{"compound": "amorphous In-Zn-O with In:Zn = 1:5", "system": "In atom (neighbours O at 1.98, 2.05, 2.13 and 2.14 Å; nearest metal Zn at 3.18 Å), defect-free quenched configuration #5", "method": "HSE06 ΔSCF on r²SCAN geometries", "remark": "not checked against measurements; a learned potential made the glass", "ΔBE(In 3d) relative to the In mean in the defect-free film [eV]": 0.26}
{"compound": "interstitial H in amorphous In-Sn-Zn oxide (In:Sn:Zn = 3:1:2)", "method": "DD-PBE0", "remark": "a learned potential made the glass; not checked against measurements; some of its traps are shallow in r2SCAN, and may ionise in a larger cell", "standard deviation over samples of the +1/-1 transition level, between each charge's most stable site [eV]": 0.13}
{"compound": "Zn-substituted SiGe (F-43m, 3.12% Zn occupancy on the Ge site, 7.3×10²⁰ cm⁻³)", "system": "ordered alloy, neutral dopants in a periodic supercell, undoped r2SCAN lattice parameters, without SOC", "method": "HSE06 on r²SCAN geometries", "remark": "this method missed its lab check", "calculated ΔEg (undoped host, same hole density, jellium background) [eV]": -0.012, "optical effective mass of the undoped host with the same number of holes in a jellium background [m_e]": 0.345, "unscreened plasmon energy of the undoped host at matched hole density in a homogeneous neutralizing background [eV]": 2.42}
{"compound": "Al2Cu", "space_group": "I4/mcm", "system": "vacancy-mediated Re diffusion, substitutional on the Al site, paired with V_Al", "method": "optB86b-vdW on r²SCAN geometries", "remark": "not checked against measurements; activation energies built on it missed their lab check", "in-plane migration barrier, (110) plane [eV]": 1.16, "upper bound on the 3D migration barrier [eV]": 1.25, "E_saddle,max (solute hops) − E_min (solute–vacancy pair) [eV]": 1.16}
{"compound": "monoclinic HfO2", "space_group": "P21/c", "system": "vacancy-N pair (VO–NO), first O site 4-coordinate by Hf, mean 2.20 Å, second O site 3-coordinate by Hf, mean 2.08 Å, spin-only moments 0 μB (charge +1) and 1 μB (charge 0)", "method": "HISS", "remark": "the host also self-traps holes; such values missed their lab check", "emission FWHM at 0 K for hole capture in charge state 0 [eV]": 0.52}
{"compound": "α-cristobalite SiO2(101) surface with 4.9 single silanol groups per nm²", "system": "surface O atom (bonded to Si, and to Sb of the adsorbate; 0.3 Å below the adsorbate-free surface's top heavy atom) beside the adsorbed product of the step O-SbCl2* + H → O-SbCl* + HCl (earlier: SbCl3 binds at O-H and loses Cl as HCl), surface coverage 0.61 nm⁻²", "method": "r²SCAN+rVV10", "remark": "the product may have lower forms", "O-Si bond distance [Å]": 1.60, "oxygen–antimony bond distance to the adsorbate [Å]": 1.94}
{"compound": "amorphous Ta2O5 with 4.7 OH per nm²", "system": "Cl atom (bonded to Mo; accepting an H bond from O; Cl-Mo 2.42 Å) of intact adsorbed MoO2Cl2, coverage 0.79 per nm²", "method": "PBEsol ΔSCF on r²SCAN+rVV10 geometries", "remark": "not checked against measurements; one small patch, and a learned potential made the glass; the surface is metastable, as it has a lower form", "Cl 2p3/2 XPS chemical shift referenced to the Cl atom bonded to Mo in the free MoO2Cl2 molecule [eV]": -3.71}
{"compound": "3C-SiC", "system": "B-B pair (BSi–BSi), 3C polytype, charge -1, Cs symmetry, local vibrational mode: the highest of 4, mostly of atoms other than the defect's B and B, in a phonon gap", "method": "DFT (r2SCAN)", "greater of the fractional contributions to the mode kinetic energy from the 2 C neighbours 1.66 Å away from the B of the defect": 0.34, "fraction of the mode's kinetic energy on a C atom 1.66 Å from the defect's B atom (smaller fraction of 2 such atoms)": 0.30, "fraction of the mode's kinetic energy on the defect B atom that is closer to its nearest C": 0.05}
{"compound": "GaAs (F-43m) with F on 6.25% of the As sites (1.4×10²¹ cm⁻³)", "system": "periodic impurities in the neutral charge state, lattice vectors from r2SCAN before doping, defect point group C2v, SOC off", "method": "DFT (r2SCAN)", "remark": "not checked against measurements; the host is distorted throughout the cell", "shift of the lowest split CBM level upon doping [eV]": -2.124, "CB-edge spectral weight in the lowest split level [%]": 8, "doping-induced shift of the second-lowest level of the split conduction band edge [eV]": 0.213, "CB-edge spectral weight in the 2nd-lowest split level [%]": 56, "doping-induced shift of the third-lowest sublevel of the split conduction band edge [eV]": 0.709, "weight of the third-lowest level split from the CBM [%]": 11}
{"compound": "near-interface V_N plus S for SiO2 on Si3N4", "system": "at a depth of 1.1 Å in amorphous SiO2 from interface 1", "method": "DFT (r2SCAN)", "remark": "one site in one model; the defect moves or rebonds away from this site; its rebonding leaves an atom further out short of a bond; not checked against measurements", "passivation energy referenced to crystalline orthorhombic S8, negative when exothermic, with EF at mid-gap of amorphous Si3N4 [eV]": 0.20, "energy of the passivation reaction with H2S that releases H2 (negative = exothermic), EF at midgap of amorphous Si3N4 [eV]": 0.48}
{"compound": "theta-Al2O3", "system": "Mg-F pair (MgAl–FO), most favourable atomic arrangement for each defect charge", "method": "DD-r²SCAN", "remark": "not checked against measurements", "lowest eigenvalue of the elastic dipole tensor in charge state 0 (positive for lattice expansion) [eV]": 5.1, "intermediate principal elastic dipole component, charge 0 (sign convention: positive = expansive) [eV]": 7.3, "largest principal value of the elastic dipole tensor in charge state 0 (positive for lattice expansion) [eV]": 9.4}
{"compound": "bixbyite In2O3", "space_group": "Ia-3", "system": "Zn-F pair (ZnIn–FO), charge +1, spin 1/2, on the In site with 6 O at a mean 2.19 Å, about C1 symmetry, nucleus: In with 6 O at 2.17 to 2.22 Å, 2.22 Å from the atom with the most spin", "method": "PBEsol on HSE06 geometries", "NQCC of ¹¹⁵In [MHz]": 144, "net spin within the atom's Voronoi cell [electrons]": -0.001}
{"compound": "the reaction Mo((CH3)3CN)2(N(CH3)2)2* → Mo((CH3)3CN)2(N(CH3)2)* + N(CH3)2* on Mo(321) precovered with 7.8 O per nm²", "system": "1.67 nm² cell", "method": "RPBE//rev-vdW-DF2", "remark": "the layer rearranges into a higher form than its reference, and a lower one may exist", "Ea,app (from the gas-phase reactant) [eV]": 2.08, "TS energy shift, covered minus clean surface, gas-referenced [eV]": 2.26}
{"compound": "gaseous SbMe2(OSiMe3)", "system": "name: dimethyl(trimethylsiloxo)antimony", "method": "B2GP-PLYP-D3(BJ)//ωB97X-D3(BJ)", "remark": "not checked against measurements; the ion is at best metastable", "EA_adiab [eV]": -0.06, "anion vertical detachment energy [eV]": 1.17}
{"compound": "GaN", "system": "Li-In pair (LiGa–InGa), charge 0, spin 1, about C1 symmetry, nucleus: Ga with 4 N at 1.92 to 1.95 Å, 1.95 Å from the atom with the most spin", "method": "hybrid DFT (HSE06)", "remark": "the isotropic part lacks core polarization", "A_iso(⁶⁹Ga) [MHz]": -52.5, "dipolar hyperfine coupling T(⁶⁹Ga) (A∥ = A_iso + 2T) [MHz]": 0.82}
{"compound": "missing As atom with added S near the Al2O3-on-As-terminated-In0.5Ga0.5As(001) interface", "system": "1.1 Å deep in In0.5Ga0.5As, interface 1, top As-terminated In0.5Ga0.5As(001)/Al2O3 interface", "method": "HISS", "remark": "one site in one model; includes a wider rearrangement of the stack; its depth differs with its charge; not checked against measurements", "sulfur binding energy (positive when bound, relative to the free atom) for a charge-conserving reaction at q = -1 [eV]": 5.26}